Simulation summary

According to r2SCAN+rVV10, amorphous B42N36Si22 at 2.821 g/cm³ (remark: a learned potential made the glass; this method failed its lab check; its conductivities tend to be low) has a Allen-Feldman thermal conductivity (100 K) of 0.435 W/(m K), a Allen-Feldman thermal conductivity (150 K) of 0.719 W/(m K), a Allen-Feldman thermal conductivity (200 K) of 0.953 W/(m K), a Allen-Feldman thermal conductivity (250 K) of 1.14 W/(m K), a Allen-Feldman thermal conductivity (400 K) of 1.47 W/(m K) and a Allen-Feldman thermal conductivity (500 K) of 1.59 W/(m K).

At the r²SCAN level, non-crystalline silicon lanthanum aluminum oxynitride (La/(Si+La+Al) = 0.13, Al/(Si+La+Al) = 0.05, N/(N+O) = 0.19) (remark: a learned potential made the glass) shows a calculated gap with tail states of 3.509 eV.

According to r2SCAN+rVV10, non-crystalline B₀.₆₇N₀.₃₃ (mass density 3.014 g cm⁻³) (remark: a learned potential made the glass) has a Young's modulus of 542.519 GPa, a mean coordination of 4.403, a mean bond length of 1.640 Å, a formation energy of -0.457 eV/atom and a pressure of 9.884 GPa.

At the r2SCAN+rVV10 level, non-crystalline Si₀.₆₆Al₀.₂₂Ca₀.₁₂O₁.₇₇ (remark: a learned potential made the glass; the cells have voids) shows an electronic dielectric constant of 2.36 and a static dielectric constant of 5.77.

According to r2SCAN+rVV10, non-crystalline Ti₀.₇₉Pb₀.₂₁O₁.₇₉ (remark: a learned potential made the glass) has a density of 5.117 g/cm³, a Young's modulus of 92.760 GPa, a mean coordination of the cations of 5.761, a mean bond length of 2.099 Å and a formation energy of -3.016 eV/atom.

At the r2SCAN+rVV10 level, non-crystalline Ta₀.₄Zr₀.₄Ge₀.₂O₂.₂ (remark: a learned potential made the glass) shows a mean Born charge (Ge) of 3.82 e, a mean Born charge (O) of -2.38 e, a mean Born charge (Ta) of 5.88 e and a mean Born charge (Zr) of 5.29 e.

According to r2SCAN+rVV10, non-crystalline Si₀.₁₁Se₀.₈₉ (remark: a learned potential made the glass) has a mean Born charge (Se) of -0.28 e and a mean Born charge (Si) of 2.28 e.

According to r2SCAN+rVV10, non-crystalline B₀.₅₆Al₀.₂₃Na₀.₂₁O₁.₂₉ (remark: a learned potential made the glass) has a density of 2.114 g/cm³, a Young's modulus of 35.775 GPa, a mean coordination of the cations of 3.788, a mean bond length of 1.788 Å and a formation energy of -2.671 eV/atom.